Simulation summary

When Y2Hf2O7 pyrochlore (16 GPa) is calculated with PBEsol, the wavenumber of the lowest-lying optical phonon at the Brillouin zone centre (negative if imaginary) is 76.77 1/cm.

We ran SevenNet-0 (machine-learned potential) on MgInAlO4 (space group No. 160) (uniaxial [1-100] strain of -1%) and found that its wavenumber of the lowest-lying optical phonon at the Brillouin zone centre (negative if imaginary) is 110.8 1/cm.

When GeIn2S2Te2 (space group No. 119) is calculated with PET-OMat-S (machine-learned potential), the wavenumber of the lowest-lying optical phonon at the Brillouin zone centre (negative if imaginary) is -120.6 1/cm.

We ran GFN1-xTB (tight binding) on zinc-blende InAs (space group F-43m) (+1.5% uniaxial strain along [111]) and found that its wavenumber of the lowest-lying optical phonon at the Brillouin zone centre (negative if imaginary) is 225.1 1/cm.

When rutile TiO2 (space group No. 136) (under biaxial strain of -1.5% in the (001) plane) is calculated with PBE, the wavenumber of the lowest-lying optical phonon at the Brillouin zone centre (negative if imaginary) is -79.95 1/cm.

When HfSn3S5Se3 (space group No. 6) is calculated with MACE-MPA-0+D3(BJ) (machine-learned potential), the wavenumber of the lowest-lying optical phonon at the Brillouin zone centre (negative if imaginary) is 24.66 1/cm.

When LuIn2AlO6 (space group R3) is calculated with PBEsol, the wavenumber of the lowest-lying optical phonon at the Brillouin zone centre (negative if imaginary) is 130.5 1/cm.

When AlGaCO (space group R3m) (at 20 GPa) is calculated with r2SCAN, the wavenumber of the lowest-lying optical phonon at the Brillouin zone centre (negative if imaginary) is 153.5 1/cm.

We ran GFN1-xTB (tight binding) on WMo4S10 (space group Cm) and found that its wavenumber of the lowest-lying optical phonon at the Brillouin zone centre (negative if imaginary) is 72.30 1/cm.

We ran PET-OMat-S (machine-learned potential) on CuSnTeSe (space group No. 160) and found that its wavenumber of the lowest-lying optical phonon at the Brillouin zone centre (negative if imaginary) is 66.97 1/cm.

When cubic perovskite LaAlO3 (+1.12% shear deformation between [001] and [110]) is calculated with WC, the wavenumber of the lowest-lying optical phonon at the Brillouin zone centre (negative if imaginary) is 152.1 1/cm.

We ran rev-vdW-DF2 on zinc-blende InP (space group No. 216) (under biaxial strain of -1% in the (001) plane) and found that its wavenumber of the lowest-lying optical phonon at the Brillouin zone centre (negative if imaginary) is 291.5 1/cm.

We ran PBE on NiTa2 (space group No. 225) and found that its wavenumber of the lowest-lying optical phonon at the Brillouin zone centre (negative if imaginary) is 152.2 1/cm.

We ran GFN1-xTB (tight binding) on Al6PAs5 (space group No. 8) and found that its wavenumber of the lowest-lying optical phonon at the Brillouin zone centre (negative if imaginary) is 45.79 1/cm.

We ran MACE-MPA-0+D3(BJ) (machine-learned potential) on ScCdInO4 (space group No. 160) and found that its wavenumber of the lowest-lying optical phonon at the Brillouin zone centre (negative if imaginary) is 54.75 1/cm.

When ordered AlAs0.5Sb0.5 (space group No. 160) (under biaxial strain of -2% in the (11-20) plane) is calculated with CHGNet 0.3.0 (machine-learned potential), the wavenumber of the lowest-lying optical phonon at the Brillouin zone centre (negative if imaginary) is 40.72 1/cm.